Calculated properties

With hybrid DFT (HSE06), we obtain for CrKSe₂ in R3m, rhombohedral a computed E_gap of 1.60 eV.
Calculations on Na₂FeS₂O₈ in C2, monoclinic with DFT (r2SCAN) yield a computed E_gap of 1.14 eV.
With DD-r²SCANH with spin-orbit coupling, we obtain for Lu₂TeO₆ in P2₁2₁2₁, orthorhombic a computed E_gap of 6.42 eV.
With DD-r²SCANH, we obtain for ScP₃O₉ in R32, rhombohedral a computed E_gap of 11.04 eV.